Sr3HfSnO7 (I4mm)
functional: rSCAN
remark: doubtful: it includes the strain energy of another functional's geometry
formation energy from the elements: -3.13 eV/atom

TiSi2O6 (C2), cell parameters taken from Si2GeO6
functional: rev-vdW-DF2
hole effective mass mh* harmonically averaged over directions: 1.961 m0

Ca2AlTaO6 (P4/mmm), cell parameters taken from Pb2AlTaO6
functional: GGA-PBE
minimum optical phonon frequency ω_min at the Γ point (imaginary modes negative): -66.15 1/cm
average high-frequency dielectric constant: 4.570
isotropically averaged refractive index n(λ → ∞): 2.138
double refraction (ne − no): -0.035

ordered Ga0.5Al0.5P (P-4m2), +0.75% axial strain in the [100] direction
functional: GFN1-xTB (tight binding)
mean atomic volume: 22.0 Å3/atom

ordered Sn0.5Si0.125Ge0.375 (Cm), under biaxial strain of +3% in the (001) plane
functional: optB88-vdW
mean atomic volume: 31.3 Å3/atom

ZrSi3O8 (C2)
functional: GGA-PBEsol
remark: doubtful
hole effective mass mh* harmonically averaged over directions: 2.342 m0

Mg2PdAl (F-43m)
functional: PET-MAD-S 1.6 (machine-learned potential)
mean atomic volume: 16.5 Å3/atom

fluorite-type PtAl2 (Fm-3m), +2% biaxial strain in the (001) plane
functional: MEAM (force field)
remark: without LO-TO splitting
highest-frequency Γ mode without LO–TO splitting: 395 1/cm

InGaAlAs3 (P3m1), +3.6% shear strain between [0001] and [11-20]
functional: GGA-PBEsol
average nearest-neighbor distance: 2.478 Å
shortest As–X distance (X in the first shell): 2.446 Å
d_max from As to its first coordination shell: 2.628 Å

In2GaAlO6 (P-6m2), 3 GPa
functional: GGA-PBE
remark: without LO-TO splitting
highest-frequency Γ mode without LO–TO splitting: 713 1/cm

ordered Si0.5Ge0.5 (C2/c), 2 GPa
functional: r²SCAN
mean atomic volume: 20.9 Å3/atom

LiInHf2O6 (R3)
functional: GGA-PBEsol
lattice constant a: 5.376 Å
length of lattice vector c: 14.44 Å
ρ: 7.923 g/cm³
average nearest-neighbor distance: 2.042 Å
shortest O–X distance (X in the first shell): 2.019 Å
d_max from O to its first coordination shell: 2.243 Å